Calculated properties

Within PBE, Cs2HgS2 (I4/mmm) is found to have a volume per atom of 45 Å³/atom.